[PBE] CeMg2Si2-type BaPd2As2: density of electronic states g(E) within roughly 0.2 eV on either side of the Fermi level = 0.394 states/eV per atom
[LDA] CdSnSSe [P4/mmm, no. 123], at a pressure of 2 GPa: density of electronic states g(E) within roughly 0.2 eV on either side of the Fermi level = 0.178 states/eV per atom, Fermi velocity averaged over the Fermi surface = 7.800 10⁵ m/s